crystal & space group & case & functional & remark & result \\
\hline
tetragonal PtCoW$_8$Si$_2$ & P422, No. 89 & - & r2SCAN meta-GGA & - & density of states within about 0.4 eV of the Fermi level 0.461 states/eV per atom \\
trigonal Sn$_6$Cu$_5$Au & P$\bar{3}$m1, No. 164 & under an applied pressure of 2 GPa & optB88-vdW & - & density of states within about 0.4 eV of the Fermi level 0.322 states/eV per atom \\
TaNbN2 & Cm & -3% biaxial strain in the (010) plane, other dimensions held & DFT (PBE) & - & density of states within about 0.4 eV of the Fermi level 0.478 states/eV per atom \\
monoclinic Sn$_4$S$_5$SeTe$_2$ & Cm, No. 8 & ε$_{biax}$ = +3% in the (010) plane & DFT (PBE) & doubtful: the average over energy may be far from the value at the Fermi level itself, and can even change the other way & density of states within about 0.4 eV of the Fermi level 0.189 states/eV per atom \\
orthorhombic Al$_8$MoTi$_3$ & Amm2, No. 38 & uniaxial strain ε = +1.5% along [100] & DFT-LDA & - & density of states within about 0.4 eV of the Fermi level 0.580 states/eV per atom \\
thiospinel copper thiochromite & - & under an applied pressure of 5 GPa & DFT (PBEsol) & - & density of states within about 0.4 eV of the Fermi level 0.401 states/eV per atom; spin polarisation near the Fermi level 79.00 %; largest spin moment on one atom 2.478 μB \\
HfZrMo2O8 & C222 & - & DFT (PBEsol) & - & density of states within about 0.4 eV of the Fermi level 0.352 states/eV per atom; spin polarisation near the Fermi level 72.51 %; largest spin moment on one atom 0.992 μB \\
Sb8Se3Te & P3m1 & -1.2% biaxial strain in the (0001) plane & DFT (PBE) & doubtful & density of states within about 0.4 eV of the Fermi level 0.446 states/eV per atom \\